Calculated properties

ZrTiSe4 (space group P2/m), Ta substituting for Zr, 1 in 4
functional: PET-OMat-S (machine-learned potential)
remark: doubtful: it includes the strain energy of another functional's geometry
substitution energy: 1.55 eV

ordered WS1.75Te0.25 (space group #6), Br substituting for S (Br(S)) (site 6 of 7), 1 in 28
functional: BEEF-vdW
remark: doubtful: it includes the strain energy of another functional's geometry
substitution energy: 2.09 eV

CsCl-type AlRu, In substituting for Ru (In(Ru)), 1 in 16
functional: PET-MAD-S 1.6 (machine-learned potential)
substitution energy: 1.03 eV

Al4NiPtRu2 (space group #123), Li substituting for Ni (Li(Ni)), 1 in 4
functional: r²SCAN+rVV10
substitution energy: 0.97 eV

BiCuSr (space group #187), Sn substituting for Bi (Sn(Bi)), 1 in 8
functional: r²SCAN+rVV10+SOC
substitution energy: 0.26 eV

Bi2Sr3Se6 (space group #166), Sn substituting for Bi (Sn(Bi)), 1 in 6
functional: r²SCAN+D3(BJ)
substitution energy: 0.52 eV

ordered Sn0.5Ge0.5Te (space group #5), Bi substituting for Sn (Bi(Sn)) (site 2 of 3), 1 in 9
functional: WC
remark: doubtful: it includes the strain energy of another functional's geometry
substitution energy: 0.57 eV

BiHg4S2Cl5 (space group #4), Zn substituting for Hg (Zn(Hg)) (site 2 of 4), 1 in 8
functional: HSE06 hybrid DFT
remark: doubtful: it includes the strain energy of another functional's geometry
substitution energy: -1.15 eV

HfMg14Ca (space group #187), Sn substituting for Mg (Sn(Mg)) (next to 2 Ca and 10 Mg), 1 in 28
functional: r2SCAN meta-GGA
substitution energy: -0.89 eV

Pt2Rh4Sc2B (space group #139), C substituting for B (C(B)), 1 in 4
functional: GGA-PBEsol
substitution energy: 1.25 eV

Rb2Sb2Al2O7 (space group P-3m1), F substituting for O (5-fold site), 1 in 14
functional: optB86b-vdW
remark: doubtful: it includes the strain energy of another functional's geometry
substitution energy: 0.08 eV

WBa2O5 (space group #62), Mo substituting for W (Mo(W)), 1 in 4
functional: r2SCAN meta-GGA
remark: doubtful
substitution energy: 1.04 eV

YSc2Al3N6 (space group P-3m1), C substituting for N (next to 6 Al), 1 in 24
functional: PET-OMat-S (machine-learned potential)
substitution energy: 3.68 eV

Ti2WAgAl8 (space group P4mm), Cd substituting for Al (next to 8 Al and 4 W), 1 in 16
functional: MS0
remark: doubtful: it includes the strain energy of another functional's geometry
substitution energy: 0.76 eV

ordered W0.75Mo0.25Se0.75Te1.25 (space group #156), Bi substituting for W (Bi(W)) (next to 6 Se), 1 in 9
functional: r²SCAN+rVV10
substitution energy: 2.82 eV

Co5NiB2 (space group Pmn21), P substituting for B (site 2 of 2), 1 in 8
functional: GGA-PBEsol
substitution energy: -0.32 eV

Sr2H3B5O11 (space group #5), N substituting for O (N(O)) (site 6 of 6), 1 in 22
functional: TM
remark: doubtful: it includes the strain energy of another functional's geometry
substitution energy: 4.87 eV

Zr2ScBa3O9 (space group #164), K substituting for Ba (K(Ba)) (site 2 of 2), 1 in 6
functional: HSE06 hybrid DFT
substitution energy: 5.38 eV

Al4NiLa2Ge2 (space group #139), Sr substituting for La (Sr(La)), 1 in 8
functional: PET-OMAD-S (machine-learned potential)
substitution energy: 0.52 eV

Au3Yb7 (space group #186), Y substituting for Yb (Y(Yb)) (site 1 of 3), 1 in 28
functional: MACE-MPA-0 (machine-learned potential)
substitution energy: 0.17 eV

Pb4MgS5 (space group #12), Al substituting for Pb (Al(Pb)) (site 1 of 2), 1 in 12
functional: PET-OMAD-S (machine-learned potential)
substitution energy: -0.58 eV

NiPdGe (space group #157), Sn substituting for Ge (Sn(Ge)) (next to 6 Ni and 3 Pd), 1 in 9
functional: DFT-LDA
remark: doubtful: it includes the strain energy of another functional's geometry
substitution energy: 0.97 eV

Ti4WRu3 (space group P4/mmm), Mn substituting for Ti (8-fold site), 1 in 16
functional: r2SCAN meta-GGA
substitution energy: 1.60 eV

Sc4Ru3Pd (space group P4/mmm), Ag substituting for Pd, 1 in 4
functional: SevenNet-0 (machine-learned potential)
substitution energy: 1.49 eV